{"formula": "Pb2SSe", "sg": "P4/mmm", "xc": "MS2", "remark": "doubtful: it includes the strain energy of another functional's geometry", "formation energy [eV/atom]": -0.5}
{"formula": "AlN", "case": "(11-20)-oriented surface, d_slab = 9.4 Å", "experimental value": "AlN (wurtzite, P63mc): electron affinity 1.9 eV (298 K)", "xc": "HSE06@PBE", "electron affinity [eV]": 2.5}
{"formula": "RuSe2", "sg": "Pnnm", "case": "substitutional I impurity at the Se site (I_{Se}), x_I = 6.25%", "xc": "GGA-PBE", "remark": "doubtful: the moment doesn't fit the electron count, so bands are partly filled on this k-mesh", "net spin moment of the cell [μB]": 0.738, "largest spin moment on one atom [μB]": 0.101}
{"formula": "Ge2Sb2Te5", "sg": "Cm", "xc": "GGA-PBEsol", "volume [Å³/atom]": 30}
{"formula": "Al2GaAs3", "sg": "Imm2", "case": "neutral Al vacancy defect (Vac_{Al}), 30-atom supercell, elemental reference states", "xc": "PET-MAD-S 1.6 (machine-learned potential)", "formation energy [eV]": 4.4}
{"formula": "Al4Ga2InScP8", "sg": "Pm", "xc": "r2SCAN meta-GGA", "hole mass (harmonic mean over directions) [m_e]": 0.418, "energy of mixing from InGaAl2P4 and ScGaAl2P4 in the Pm structure [meV/atom]": -0.175}
{"formula": "ordered Cd0.2Zn0.8Te0.1S0.5Se0.4", "sg": "Pm", "xc": "GGA-PBEsol", "remark": "doubtful: it includes the strain energy of another functional's geometry", "energy of mixing from CdZn4S3Se2 and CdZn4Te3Se2 in the Cm structure [meV/atom]": 2.053}
{"formula": "ordered In0.75Ga0.25Te0.5Se0.5", "sg": "P3m1", "case": "substitutional Cl impurity at the Se site (Cl_{Se}) (next to 3 Ga), 1 in every 8 substituted", "xc": "SevenNet-0+D3(BJ) (machine-learned potential)", "substitution energy [eV]": -0.4}
{"formula": "NaSbO2", "sg": "C2/c", "case": "(0 0 1)-oriented surface, d_slab = 8.7 Å", "xc": "vdW-DF-cx", "ionization potential [eV]": 4.5}
{"formula": "ordered Si0.5Ge2.5N4", "sg": "Pm", "xc": "revPBE+D3(BJ)", "volume [Å³/atom]": 12}
{"formula": "molybdite (MoO3)", "case": "two-dimensional crystal, 1L", "experimental value": "MoO3 (Pnma): electron affinity 6.4 eV", "xc": "vdW-DF2", "electron affinity [eV]": 7.1}
{"formula": "NiCoFe", "case": "slab model of the (100) surface, ~12 Å thick ({0001} of the parent hexagonal lattice), outermost Co replaced by Pt", "xc": "r2SCAN meta-GGA", "remark": "doubtful", "work function [eV]": 5.1}